Calculated properties

Within RPBE, As grain-boundary diffusion in fcc Cu along the Σ5 (210)[001] symmetric tilt boundary (remark: the same calculation in r2SCAN missed its lab check) is found to have an energy of the segregated solute minus that at its most stable site in bulk Cu of -0.57 eV.